AcTh2N3 (Immm) by PBEsol -> cell volume per atom 18 Å3/atom
MgOsB (P6₂22, no. 180), no spin by r2SCAN -> E_form 0.3 eV per atom
CsAs4F13 (I-4) by HSE06 -> theoretical minimum vertical gap between the valence and conduction bands 7.08 eV
Y2C2HCl (C2/m) by r2SCAN+rVV10 -> theoretical density 4.04 g/cm³, energy above the convex hull of competing phases 6 meV/atom, D(EF) 0.19 per eV per atom
LiCaN (Pnma, no. 62) by DD-r2SCANH -> bandgap difference (lowest direct − fundamental, DD-r2SCANH) 0.00 eV
Hf₃Ge₂ (P4/mbm, no. 127) by r2SCAN -> theoretical density 12.09 g/cm³, energy above the convex hull of competing phases -26 meV/atom, cohesive energy of the solid 6.18 eV per atom, D(EF) 0.60 per eV per atom
NaBiO₂ (C2/c, no. 15) by PBE -> density of states effective mass of holes mdh 0.953 m0, energy separation to the next band at the valence band maximum 0.64 eV
antifluorite Li₂S (Fm3̄m, no. 225) by derived from HSE06 and from r2SCAN's bands fitted to HSE06's (with spin-orbit coupling) -> theoretical electronic band gap Eg with SOC included 4.30 eV
MgGeI₄ (P2₁/m, no. 11) by HSE06 -> theoretical minimum vertical gap between the valence and conduction bands 3.24 eV
PbFeGe3O7(OH)2·H2O (P21/m) by r2SCAN+U -> net spin moment 0.0 μB/atom
YSbTe (P4/nmm, no. 129) by r2SCAN+rVV10 -> cell volume per atom 28 Å3/atom
LiTc3Pd2 (P-6m2) by r2SCAN -> cell volume per atom 14 Å3/atom